DFT results

rhombohedral Ag6AsPS6 (space group No. 146); SCAN (remark: doubtful: it includes the strain energy of another functional's geometry); formation enthalpy -0.16 eV atom⁻¹
Ta2O5 (space group Cmmm); DFT-LDA (remark: doubtful: it includes the strain energy of another functional's geometry); formation enthalpy -3.18 eV atom⁻¹; vs lab value: Ta2O5 (β, orthorhombic): formation enthalpy -2045.3 kJ/mol